Calculated properties

[r²SCAN] Na2MgSiO4 (Pc) (remark: signs depend on the cell's orientation): NLO coefficient d11 = 0.35 pm/V, NLO coefficient d32 = 0.20 pm/V, NLO coefficient d31 = -0.17 pm/V, NLO coefficient d33 = -0.10 pm/V, NLO coefficient d12 = -0.09 pm/V, NLO coefficient d13 = -0.06 pm/V
[r²SCAN] SrAg2GeSeS3 (P1) (remark: signs depend on the cell's orientation): NLO coefficient d11 = 10.8 pm/V, NLO coefficient d23 = -8.55 pm/V, NLO coefficient d22 = 6.74 pm/V, NLO coefficient d12 = -4.35 pm/V, NLO coefficient d13 = -3.52 pm/V, NLO coefficient d31 = 2.09 pm/V
[r²SCAN] zinc indium selenide (P-42m) (remark: signs depend on the cell's orientation): NLO coefficient d14 = 40.8 pm/V
[r²SCAN] ZnGaAlS4 (I-4) (remark: signs depend on the cell's orientation): NLO coefficient d14 = 11.2 pm/V, NLO coefficient d31 = -1.42 pm/V
[r²SCAN] Ba2OS (Pmn21) (remark: signs depend on the cell's orientation): NLO coefficient d33 = -12.9 pm/V, NLO coefficient d31 = 4.07 pm/V, NLO coefficient d32 = 3.14 pm/V
[r²SCAN] MgCdTe2 (Cm) (remark: signs depend on the cell's orientation): NLO coefficient d11 = -30.3 pm/V, NLO coefficient d32 = 26.1 pm/V, NLO coefficient d13 = 17.2 pm/V, NLO coefficient d12 = 13.2 pm/V, NLO coefficient d33 = -12.8 pm/V, NLO coefficient d31 = -11.5 pm/V
[r²SCAN] Mg2Sn2AsP3 (C2) (remark: signs depend on the cell's orientation): NLO coefficient d16 = -49.6 pm/V, NLO coefficient d23 = 48.2 pm/V, NLO coefficient d14 = 40.6 pm/V, NLO coefficient d22 = 1.78 pm/V
[r²SCAN] SrCaB5O9Cl·H2O (P1) (remark: signs depend on the cell's orientation): NLO coefficient d32 = -0.39 pm/V, NLO coefficient d16 = -0.33 pm/V, NLO coefficient d23 = -0.14 pm/V, NLO coefficient d14 = 0.09 pm/V
[r²SCAN] kuksite (Pb3Zn3(TeO6)(PO4)2) (remark: signs depend on the cell's orientation): NLO coefficient d11 = -3.92 pm/V
[r²SCAN] BiGeF7 (P21) (remark: signs depend on the cell's orientation): NLO coefficient d16 = 0.35 pm/V, NLO coefficient d22 = -0.32 pm/V, NLO coefficient d14 = 0.10 pm/V, NLO coefficient d23 = 0.08 pm/V
[r²SCAN] Ba5P2OS (Cmc21) (remark: signs depend on the cell's orientation): NLO coefficient d33 = 29.6 pm/V, NLO coefficient d31 = -23.4 pm/V, NLO coefficient d32 = 3.02 pm/V
[r²SCAN] SrCu2GeS4 (P3_221) (remark: signs depend on the cell's orientation): NLO coefficient d11 = -3.04 pm/V
[r²SCAN] Hf3SiO8 (P-43m) (remark: signs depend on the cell's orientation): NLO coefficient d14 = -2.72 pm/V
[r²SCAN] MoTeSe (R3m) (remark: signs depend on the cell's orientation): NLO coefficient d33 = -112 pm/V, NLO coefficient d22 = 12.4 pm/V, NLO coefficient d31 = -8.07 pm/V
[r²SCAN] YScO2(O2) (Cm) (remark: signs depend on the cell's orientation): NLO coefficient d32 = 1.79 pm/V, NLO coefficient d12 = 1.67 pm/V, NLO coefficient d13 = 1.48 pm/V, NLO coefficient d11 = -1.27 pm/V, NLO coefficient d33 = -0.78 pm/V, NLO coefficient d31 = 0.22 pm/V
[r²SCAN] Mg3SeS2 (Cc) (remark: signs depend on the cell's orientation): NLO coefficient d33 = -2.31 pm/V, NLO coefficient d11 = 1.59 pm/V, NLO coefficient d12 = -1.57 pm/V, NLO coefficient d32 = 1.13 pm/V, NLO coefficient d31 = 1.12 pm/V, NLO coefficient d13 = 0.00 pm/V